- monolayer MoS2, after adsorbing 2.9 O per nm², 1.40 nm² cell: r2SCAN+rVV10 (remark: this coverage is unstable against its neighbours, or a lower structure was missed) shift of the vacuum level from the unmodified surface (against the potential deep in the slab) 1.03 eV
- a-InGaZnO4 with interstitial H: HSE06 (relaxed in HSE06) (remark: a learned potential made the glass; not checked against measurements; in r2SCAN it would probably ionise first at some sites) standard deviation over sites of the lowest single-hop barrier (charge -1, H moves among the metals) 0.33 eV
- polar Pca2₁ phase of HfO2 with 6.25 cat.% Si, (001) layer under equibiaxial strain of 0%, one Hf30Si2O64 special quasi-random cell, domain-wall-free switching through Pbcm with oxygen displaced across the cation layers: r2SCAN+rVV10 mean travel of the anions relative to the cations 0.815 Å, effective charge of an anion over its travel -2.05 e
- 2×1-reconstructed clean Si(001), reaction SiHCl3(g) → SiHCl2* + Cl* (dissociative adsorption; the two halves go to the two atoms of one dimer) at whichever two nearby dimer atoms give the lowest path (bare Si and bare Si), in-plane supercell area 2.36 nm²: transition-state theory on r2SCAN+rVV10 (remark: this method missed its lab check on barriers; a barrierless path may exist) log10 of the rate constant of crossing the barrier in s⁻¹ (from the adsorbed state, 800 °C) 11.2, log10 of the rate constant of crossing the barrier in s⁻¹ (from the adsorbed state, 1000 °C) 11.3
- gaseous Ga(AsH3), name: (arsine)gallium: ωB97M-V//ωB97X-D3(BJ) ground-state spin multiplicity 2
- Mo(111) slab with a single Ge-for-Mo substitution at 0.7 Å depth: BEEF-vdW on rescaled rev-vdW-DF2 geometries (remark: the same calculation in rev-vdW-DF2 missed its lab check on pure metals) substitution energy (Ge taken from solid Ge, Mo returned to solid Mo) -0.91 eV, segregation energy (from the like site 5.2 Å deep, negative if this site is favored) -1.35 eV
- isolated In atom dissolved in sp²-bonded a-BN, averaged over the lowest-energy site in each cell: PBEsol on r2SCAN geometries (remark: not checked against measurements; the glass is a bond-switching model; charge or spin leaves the guest in some cells; inside a band) transition level above valence band (+2/+1) -0.73 eV
- a-In-Zn-O (cation ratio In:Zn = 1:3), Zn atom (bonded to 4 O; 3.55 Å from the defect) at an O vacancy (charge 0; the missing O was bonded to 2 In and 2 Zn; nearest metals In at 1.7 Å, Zn at 2.3 Å, In at 2.5 Å, Zn at 2.6 Å and Zn at 3.1 Å): DFT (r2SCAN) (remark: not checked against measurements; a learned potential made the glass; it may ionize in a larger cell; includes a lasting rearrangement of the glass; with the core hole its sign may differ) initial-state Zn 1s binding-energy shift (relative to its element's mean in the defect-free film) -0.33 eV, initial-state Zn 1s binding-energy shift (relative to the same atom without the defect) -0.29 eV